DFT results

Crystal	Symmetry	Case	observed	Theory	Remark	Formation energy [eV per atom]
NaLiCr2F8	Immm	-	-	DFT (PBEsol)	-	-2.69
InVO3	R32	-	-	DFT (PBE)	-	-1.81
MnFeNi6	P4/mmm	-	-	DFT-LDA	doubtful: it includes the strain energy of another functional's geometry	-0.09
GaB2Sb3	Cc	-	-	SevenNet-l3i5+D3(BJ) (machine-learned potential)	-	0.30
CaVBO4	Ccc2	-	-	PBE+U	-	-2.90
NaSeH	Pbcm	-	NaSeH (phase not stated): formation enthalpy -27.8 kcal/mol (298 K)	DFT (PBEsol)	-	-0.57
AgSrAs	P42/mmc	-	-	PET-OMAD-S (machine-learned potential)	-	-0.51
Pt2TaSi	Pmc21	-	-	PET-OMAD-S (machine-learned potential)	-	-0.65
α-Mg3Bi2	P-3m1	-	formation enthalpy -36.5 kcal/mol	PBE+D3	-	-0.25
RuNiTi2	P4/mmm	-	-	RPBE	-	-0.53
MgC6	P6/mmm	-	-	DFT (PBE)	-	0.06
ZrNb2IrSi4	Pm	-	-	MS2	doubtful: it includes the strain energy of another functional's geometry	-0.44
Ag6InAu	P4/mmm	-	-	PET-OMAD-S (machine-learned potential)	-	-0.04
In2GaAlO6	P-6m2	-	-	rSCAN	doubtful: it includes the strain energy of another functional's geometry	-2.25
tetragonal WO3	P4/ncc	-	WO3 (P21/c): formation enthalpy -200.84 kcal/mol (298 K, yellow form)	DFT (PBEsol)	-	-2.21
Fe2CrO4	Imma	-	-	DFT (PBEsol)	-	-1.54
Sm2Fe4Co13	R3m	-	-	DFT (PBE)	-	-0.08
Li2PbNb2O7	I4/mmm	-	-	DFT (PBEsol)	-	-2.42
Ag5NiSn2	Pm	-	-	DFT (PBE)	doubtful: it includes the strain energy of another functional's geometry	0.08
rutile-type IrO2	-	-	formation enthalpy -249.4 kJ/mol (tetragonal, 298 K)	MACE-MPA-0 (machine-learned potential)	-	-0.94
zincblende SiGe	-	-	-	RPBE	doubtful: it includes the strain energy of another functional's geometry	0.04
Hf2Sn3O10	Cmmm	-	-	DFT (PBEsol)	doubtful: it includes the strain energy of another functional's geometry	-2.35
CsCuH4SO5	Cm	-	-	MACE-MPA-0 (machine-learned potential)	-	-1.26
AuB3O6	C2	-	-	DFT (PBEsol)	doubtful: it includes the strain energy of another functional's geometry	-1.70
TiWCO	R3m	-	-	RPBE	-	-0.99
K4AgAuSbP	Cm	-	-	DFT (PBEsol)	-	-0.41
WRuN2	P63/mmc	-	-	PET-OMat-S (machine-learned potential)	-	0.02
VTaO4	Cmmm	-	-	r2SCAN meta-GGA	doubtful: it includes the strain energy of another functional's geometry	-2.88
HfZr2TiS8	Amm2	-	-	DFT (PBE)	-	-1.40
WMoTe4	P-6m2	-	-	DFT-LDA	doubtful: it includes the strain energy of another functional's geometry	-0.14
ScMn6Sn6	P6/mmm	spins ferromagnetic	-	optB86b-vdW	doubtful: it includes the strain energy of another functional's geometry	-0.15
VCr3Si4	R3	-	-	DFT-LDA	-	-0.38